{"compound": "tetragonal BiSb3O4Br4", "space_group": "I4mm, #107", "method": "PBE+D3(BJ)", "density ρ [g cm⁻³]": 6.590, "nearest-neighbor distance averaged over all atoms [Å]": 2.530, "cell parameter a [Å]": 5.427, "length of lattice vector c [Å]": 16.39, "average nearest-neighbor distance around Bi (CN = 4) [Å]": 2.399, "average nearest-neighbor distance around Sb (CN = 4) [Å]": 2.245}
{"compound": "InGa3Te4", "space_group": "I-42m", "method": "GGA-PBEsol", "density ρ [g cm⁻³]": 6.329, "nearest-neighbor distance averaged over all atoms [Å]": 2.847, "cell parameter a [Å]": 8.006, "length of lattice vector c [Å]": 6.831, "average nearest-neighbor distance around In (CN = 4) [Å]": 2.813, "average nearest-neighbor distance around Ga (CN = 4) [Å]": 3.100}
{"compound": "chalcopyrite AgGaTe2", "measured": "density = 6.05 g/cm³ (chalcopyrite, X-ray), a = 6.301, c = 11.96 Å (chalcopyrite, 298 K)", "method": "DFT-LDA", "density ρ [g cm⁻³]": 6.206, "nearest-neighbor distance averaged over all atoms [Å]": 2.638, "cell parameter a [Å]": 6.200, "length of lattice vector c [Å]": 12.05, "average nearest-neighbor distance around Ga (CN = 4) [Å]": 2.616}
{"compound": "monoclinic Mo4S3Te4Se", "space_group": "Pm, #6", "method": "rev-vdW-DF2", "density ρ [g cm⁻³]": 6.712, "nearest-neighbor distance averaged over all atoms [Å]": 2.529, "cell parameter a [Å]": 5.813, "length of lattice vector b [Å]": 3.367, "length of lattice vector c [Å]": 13.52, "β (conventional cell) [deg]": 91.11}